ordered Sc0.5Ga0.5N (space group R-3m), (0001) biaxial strain, ε = +0.5% | RPBE | total energy per atom referenced to zero strain: 0.688 meV/atom | average in-plane normal stress (+ tensile, − compressive): 2.243 GPa
antifluorite dilithium oxide, (001) biaxial strain, ε = -2% | mBJ | hole eff. mass (directional harmonic avg.): 1.681 m0